According to DFT (PBEsol), the neutral Zn vacancy in zinc germanium nitride (R3m) (under -0.8% of biaxial strain in the (0001) plane (on the ordered crystal's own axes), 28-atom cell) has a calculated highest occupied to lowest unoccupied eigenvalue gap of 0.000 eV.

According to PBEsol0, a substitutional Bi impurity at the Se site (site 2 of 2) in Al4 S1 Se2 Te1 (P3m1) (1 in 8) has a calculated highest occupied to lowest unoccupied eigenvalue gap of 0.000 eV.